| formula | system | functional | remark | result |
|---|---|---|---|---|
| atomic C adsorbed on Ru/Si-terminated CsCl-type RuSi(110) precovered with 12.3 Si per nm² | supercell area of 0.97 nm² | rev-vdW-DF2 | - | shortest bond from adsorbate C to surface Si 1.81 Å; shortest bond from adsorbate C to surface Ru 2.53 Å |
| CH adsorbed on Si-terminated MnP-type RhSi(011) (axes b < a < c) precovered with 12.6 Si per nm² | 1.58 nm² cell | rev-vdW-DF2 | the search may have missed a lower arrangement of the layer | shortest bond from adsorbate C to surface Si 1.88 Å; C-H bond length within the adsorbate 1.10 Å |